DFT results

According to SevenNet-l3i5 (machine-learned potential), cuprous telluride (space group C2/c) has a formation enthalpy of 0.1 eV per atom. Experimentally, Cu2Te (phase not stated) has a formation enthalpy of -10 kcal/mol (298 K).
According to DFT-r2SCAN, the In-Ag-Sn compound In2Ag3Sn2 (space group C2/m) (under +1.5% shear between [100] and [010]) has an electronic density of states near the Fermi level (within about 0.2 eV) of 0.315 states/eV per atom.
At the SevenNet-l3i5 (machine-learned potential) level, Hf3Zr3O2 (hafnium zirconium oxide) (space group C2) (-1% biaxial strain parallel to (001)) shows a ΔE vs. the undeformed cell of 2.075 meV atom⁻¹ and an avg. in-plane stress (+ = tension) of -1.872 GPa.
According to rev-vdW-DF2, Mo2SSe3 (space group Imm2) ((010) plane strained biaxially by +2%, remaining dimensions unchanged) has an electron band mass of 0.66 m_0.
At the LDA (VWN) level, the Pd-Ag-Au-In compound Pd3AgAuIn (space group P3m1) shows a calculated VBM–CBM gap of 0.0 eV.
According to DFT-PBEsol, NbCrCSi (space group R3m) ((0001) plane strained biaxially by -2.4%, remaining dimensions unchanged) has a magnetization M of 0.0 μ_B/atom.
According to DFT-r2SCAN, wurtzite AlN (space group P63mc) has a crystallographic density D_x of 3.277 g cm⁻³, an avg. NN distance r_NN of 1.887 Å, a unit-cell edge length a of 3.105 Å, a c lattice constant of 4.975 Å and an average distance from the Al site to its 4 nearest neighbors of 1.890 Å. Experimentally, AlN (P63mc) has a density of 3.25 g/cm³ (wurtzite, 300 K) and a = 3.112, c = 4.982 Å (wurtzite).
According to PBE+D3, bct indium has an incompressibility of 39 GPa. When it is measured, the bulk modulus is 39.1 GPa (piston-cylinder compression).